Calculated properties

PBEsol predicts that YZn3 (space group Pnma) (r2SCAN structure, axes b < a < c) has a G/A (ballistic) across (111) of 0.463 ×10¹⁵ S/m².
r2SCAN + spin-orbit coupling gives Au<sub>2</sub>Ga (space group Cmc2<sub>1</sub>, orthorhombic) (structure optimized with r2SCAN, axes chosen so that b > c > a) a G/A (ballistic) across (111) of 0.303 ×10¹⁵ S/m².
PBEsol predicts that LuPd<sub>2</sub>Si<sub>2</sub> (space group I4/mmm, tetragonal) (r²SCAN geometry) has a G/A (ballistic) across (001) of 0.841 ×10¹⁵ S/m², a G/A (ballistic) across (100) of 0.589 ×10¹⁵ S/m², a G/A (ballistic) across (110) of 0.562 ×10¹⁵ S/m², a G/A (ballistic) across (101) of 0.644 ×10¹⁵ S/m² and a G/A (ballistic) across (111) of 0.589 ×10¹⁵ S/m².
LAK gives Pt3Ge (space group I4/mcm) (r2SCAN structure) (remark: the lattice has imaginary phonons at 295 K in one or more functionals) a G/A (ballistic) across (001) of 0.122 ×10¹⁵ S/m², a G/A (ballistic) across (100) of 0.130 ×10¹⁵ S/m², a G/A (ballistic) across (110) of 0.122 ×10¹⁵ S/m², a G/A (ballistic) across (101) of 0.129 ×10¹⁵ S/m² and a G/A (ballistic) across (111) of 0.127 ×10¹⁵ S/m².